crystal; system; theory; remark; result
bare TiN(100); "reaction [C6H5N]H* + AlHMe2 → [C6H5N]AlHMe* + CH4 (AlHMe2 = hydridodimethylaluminium) at a full inhibitor layer of aniline (bound by aniline → C6H6N* + ½ H2; 4.5 per nm²), 1.78 nm² cell"; optB88-vdW//r²SCAN+rVV10; not checked against measurements; "reaction energy before product desorption, relative to the separated reactants -1.03 eV; reaction energy from the separated reactants to the separated products -1.11 eV"
amorphous SiO2 with 4.1 OH per nm²; "reaction O-[C3H9Si]* + Y(MeCp)3 → O-Y(MeCp)2* + [C3H9Si]MeCp (Y(MeCp)3 = tris(methylcyclopentadienyl)yttrium) at a full inhibitor layer of (dimethylamino)trimethylsilane (bound by SiMe3(NMe2) + H* → SiC3H9* + C2H7N; 2.8 per nm²), less one molecule per cell,, 1.45 nm² cell, gas at 10 Pa"; transition-state theory on rev-vdW-DF2//r²SCAN+rVV10; "not checked against measurements; a higher saddle may lie on the way; from a constrained structure, not a true saddle; one patch of a glass that a learned potential made; the slab has a lower form; with estimated vibrations"; "log10 of the net rate per site in s⁻¹ at 150 °C, ignoring competing reactions -33.6; log10 of the net rate per site in s⁻¹ at 250 °C, ignoring competing reactions -27.8; log10 of the net rate per site in s⁻¹ at 350 °C, ignoring competing reactions -23.8"
bare W(110) surface; "reaction SiH3(NiPr2) → SiH3* + NiPr2* (SiH3(NiPr2) = (diisopropylamino)silane) at a full inhibitor layer of butanethiol (bound by BuSH → C4H9S* + ½ H2; 6.1 per nm²), 1.48 nm² cell, gas at 10 Pa"; transition-state theory on rev-vdW-DF2//r²SCAN+rVV10; "not checked against measurements; from a constrained structure, not a true saddle; the inhibitors move aside, over an unknown barrier; with estimated vibrations"; log10(k/s⁻¹) from the adsorbed state at 250 °C -55.9
bare Ru(10-10) surface; reaction MoOCl4 → MoOCl3* + Cl*, 0.92 nm² cell; optB88-vdW//r²SCAN+rVV10; "not checked against measurements; its electronic state is in doubt; other bonds change too; r2SCAN+rVV10's magnetism here may be an artefact"; ΔE, separated reactants → adsorbed products, annealed surface -6.53 eV
amorphous HfO2 with 6.7 OH per 100 Å² of surface; "HfCl4 adsorbed on a full inhibitor layer of 1,2-ethanedithiol (bound by ethanedithiol + OH* → C2H5S2* + H2O; 3.3 per nm²), less one molecule per cell,, 1.19 nm² cell"; r²SCAN+rVV10; "not checked against measurements; one patch of a glass that a learned potential made"; E_ads of the molecule (negative = bound) -1.29 eV
wurtzite CoO(0001) with 5.7 bridging OH per nm² (a model of cobalt's native oxide), carrying the product of Mo(CO)6 → Mo(CO)5* + CO; reaction Mo(CO)5* + H2 → Mo(CO)5(H2) (which leaves the surface), 1.40 nm² cell, gas at 10 Pa; transition-state theory on rev-vdW-DF2//r²SCAN+rVV10; "not checked against measurements; this method nearly closes the oxide's gap"; "Arrhenius activation energy Ea with the adsorbed state as initial state, T = 250 °C 0.75 eV; log10(k/s⁻¹) from the adsorbed state at 250 °C 4.4; log10 of the rate constant of the reverse reaction in s⁻¹ at 250 °C 9.8; log10 of the reactive uptake coefficient at 250 °C -8.8"
amorphous WO3, OH coverage 4.1 nm⁻² (native WOx model); "MoCl5 adsorbed on a full inhibitor layer of 3-hexyne (bound by hexyne + H* → C6H11*; 2.7 per nm²), less one molecule per cell,, 1.46 nm² cell"; transition-state theory on optB88-vdW//r²SCAN+rVV10; "not checked against measurements; one patch of a glass that a learned potential made; with estimated vibrations"; "molecular desorption activation energy from the local Arrhenius slope at 400 °C 0.96 eV; lg(k_des/s⁻¹), molecular desorption, T = 250 °C 8.8; lg(k_des/s⁻¹), molecular desorption, T = 400 °C 10.9; lg(k_des/s⁻¹), molecular desorption, T = 550 °C 12.2"
GaN(0001) with every outermost Ga atom capped, 75% by OH and 25% by H2O; reaction MoCl5 → MoCl5* (in which the surface's O-H bond parts), 1.05 nm² cell; rev-vdW-DF2//r²SCAN+rVV10; "r2SCAN+rVV10 missed its lab check on barriers; a lower, reacted state exists; from a constrained structure, not a true saddle; includes a surface proton's move; the polar slab has an unscreened field; the slab has a lower form"; activation barrier from the adsorbed state 1.30 eV
adsorbate-free TiN(100) paired with non-crystalline SiO2 bearing 4.1 OH per square nanometre; initial uptake of bis(cyclopentadienyl)nickel with no inhibitor, precursor at 10 Pa; transition-state theory on r²SCAN+rVV10 (no better than guessing on published processes); "this method missed its lab check on sticking probabilities; first steps on ideal surfaces, not a film's selectivity; one patch of a glass that a learned potential made; the slab has a lower form; this approach missed its lab check on selectivity; uptake on TiN(100) may be too high"; "decimal log of the ratio of uptake rates on TiN(100) and on SiO2 at 150 °C 6.2; decimal log of the ratio of uptake rates on TiN(100) and on SiO2 at 250 °C 5.8; decimal log of the ratio of uptake rates on TiN(100) and on SiO2 at 350 °C 5.4"
Si(100)-(2×1), with one H on each dimer atom, carrying the product of Si-H* + MoCp2H2 → Si-MoH2(C5H5)* + CpH; reaction MoH2(C5H5)* + H2 → MoH3* + CpH, 1.18 nm² cell, gas at 10 Pa; transition-state theory on HSE06-D3(BJ)//r²SCAN+rVV10; "not checked against measurements; a barrierless path may exist; a higher saddle may lie on the way; the precursor's own reaction is doubtful; the product can fall back, so it assumes a further step that takes 1 s; the saddle covers only part of the step"; "log10 of the net rate per site in s⁻¹ at 150 °C, ignoring competing reactions -15.4; log10 of the net rate per site in s⁻¹ at 250 °C, ignoring competing reactions -13.0; log10 of the net rate per site in s⁻¹ at 350 °C, ignoring competing reactions -12.6; log10 of the net rate per site in s⁻¹ at 450 °C, ignoring competing reactions -12.4"
amorphous Al2O3 with 7.2 OH per 100 Å² of surface; "reaction O-H* + MoCl5 → O-MoCl4* + HCl at a full inhibitor layer of acetylacetone (enol) (bound by Hacac + OH* → C5H7O2* + H2O; 3.6 per nm²), less one molecule per cell,, 1.11 nm² cell, gas at 10 Pa"; transition-state theory on rev-vdW-DF2//r²SCAN+rVV10; "not checked against measurements; a product has no bond to the surface, and might desorb; a surface atom is drawn up, over an unknown barrier; from a constrained structure, not a true saddle; one patch of a glass that a learned potential made; the slab has a lower form; the top may be a constrained point on the way into the layer; with estimated vibrations"; log10 of the rate constant of the reverse reaction in s⁻¹ at 400 °C 2.6
bare Cu(111); "reaction Ru(EtCp)(NC4H4) → Ru(EtCp)* + NC4H4* (Ru(EtCp)(NC4H4) = (ethylcyclopentadienyl)(pyrrolyl)ruthenium) at a full inhibitor layer of aniline (bound by aniline → C6H6N* + ½ H2; 5.4 per nm²), less one molecule per cell,, 1.48 nm² cell"; optB88-vdW//r²SCAN+rVV10; "not checked against measurements; a higher saddle may lie on the way; a surface atom is drawn up, over an unknown barrier; from a constrained structure, not a true saddle"; "energy of the transition state with respect to the separated reactants 1.96 eV; activation barrier from the adsorbed state 2.74 eV; inhibitor-induced shift in transition-state energy (inhibited minus uninhibited surface, each at its best site) 2.13 eV"